the RPA on formation and cohesion (on PBEsol's orbitals) predicts that YB2C (Pbam, orthorhombic) has an E_coh (RPA) of 6.13 eV per atom and a RPA formation energy of -0.63 eV per atom.

r2SCAN meta-GGA gives Li2CuP (P63/mmc) a modulus of rigidity (G) of 50 GPa and a Young's modulus of elasticity of 119 GPa.